First-principles data

formula, space group, case, method, remark, result
ordered Hf0.5Zr0.5O2, No. 7, "substitutional Ta on the Hf site neighboring substitutional La on the Hf site, polar orthorhombic phase, Hf and Zr in alternate (001) planes, charge +1, spin 1/2, about C1 symmetry, nucleus: Zr with 7 O at 2.01 to 2.33 Å, 2.1 Å from the atom with the most spin", hybrid DFT (HSE06), "a lower, rearranged state exists; the isotropic part is numerically unsure by about 3 MHz; the isotropic part lacks core polarization", ⁹¹Zr principal hyperfine coupling constant of smallest magnitude 13.4 MHz; intermediate-magnitude principal value of the ⁹¹Zr hyperfine tensor 14.9 MHz; largest-magnitude principal value of the ⁹¹Zr hyperfine tensor 16.9 MHz
Mo3Si, No. 223, "interstitial Cl, ground-state site, Cl source gas: Cl2", PBEsol on rescaled r2SCAN geometries, not checked against measurements, solution energy E_sol excluding zero-point energy 7.16 eV; impurity solution energy after r2SCAN zero-point correction 7.21 eV